With r2SCAN, we obtain for RaLa2H8 (Immm) a mean Bader charge (Ra) of 1.43 e, a mean Bader charge (La) of 1.88 e and a mean Bader charge (H) of -0.65 e.
With r2SCAN, we obtain for Ba3Bi2ScO9 (P-3m1) a unscreened plasma energy of free electrons of 1.90 eV, a least unscreened plasma energy over polarisations of 0.87 eV, a lowest plasmon of 0.94 eV, an interband onset of 1.42 eV, a width of clear window above plasmon of 0.48 eV and a sunlight absorbed by an opaque piece of 81 %.